a learned potential (on structures that it relaxed and DFT didn't) run on Ni25 Si9 (P-3), ion: C, by: interstitial, directions: 1 finished: MLIP migration barrier of interstitial C along the lowest-energy path = 0.66 eV